TaGe2 (I4/mmm) (on the lattice of MoGe2) was studied in DFT (r2SCAN), where its mean distance to the nearest neighbour equals 2.705 Å and its mean distance from the Ta site to its 10 nearest neighbours equals 2.716 Å.
GaV2 (I4/mmm) (on the lattice of V2Al) was studied in DFT (r2SCAN), where its mean distance to the nearest neighbour equals 2.572 Å and its mean distance from the Ga site to its 14 nearest neighbours equals 2.830 Å.
Within r2SCAN+D3(BJ), Ga3Al3TeSe2S3 (P31m) (+2% biaxial strain in the (0001) plane, other dimensions held) is found to have a mean distance to the nearest neighbour of 2.428 Å, a shortest distance from Al to its first shell of neighbours of 2.372 Å and a longest distance from Al to its first shell of neighbours of 2.472 Å.
Within HSE06+D3, LaH2I (P-3m1) (+3.6% shear strain between [11-20] and [0001]) is found to have a mean distance to the nearest neighbour of 2.592 Å, a shortest distance from La to its first shell of neighbours of 2.367 Å and a longest distance from La to its first shell of neighbours of 2.566 Å.
ordered Na0.5Li0.5InTe2 (I-4) (+4.5% shear strain between [001] and [100]) was studied in DFT (r2SCAN), where its mean distance to the nearest neighbour equals 2.833 Å, its shortest distance from In to its first shell of neighbours equals 2.794 Å and its longest distance from In to its first shell of neighbours equals 2.825 Å.
Within DFT (PBEsol), NbInMg2O6 (R3) (on the lattice of Mg2LaNbO6) is found to have a mean distance to the nearest neighbour of 2.030 Å and a mean distance from the In site to its 3 nearest neighbours of 2.121 Å.
Within DFT (r2SCAN), Al3AgY4 (Pmmm) (on the lattice of Sc4AgAl3) is found to have a mean distance to the nearest neighbour of 2.931 Å and a mean distance from the Y site to its 8 nearest neighbours of 2.938 Å.
Within DFT (r2SCAN), AgLaRb2I6 (P-3m1) (on the lattice of Cs2LaAgI6) is found to have a mean distance to the nearest neighbour of 3.291 Å and a mean distance from the Rb site to its 12 nearest neighbours of 4.320 Å.